{"compound": "trigonal As2EuLaPd2", "space_group": "P-3m1, No. 164", "method": "r²SCAN", "average volume of lanthanum atoms by Bader partitioning [Å³]": 21.4, "average volume of europium atoms by Bader partitioning [Å³]": 19.4, "average volume of palladium atoms by Bader partitioning [Å³]": 22.0, "average volume of arsenic atoms by Bader partitioning [Å³]": 24.5}
{"compound": "tetragonal AgIn4Rh5", "space_group": "P4/mmm, No. 123", "method": "r²SCAN", "average volume of rhodium atoms by Bader partitioning [Å³]": 17.6, "average volume of silver atoms by Bader partitioning [Å³]": 15.9, "average volume of indium atoms by Bader partitioning [Å³]": 14.7}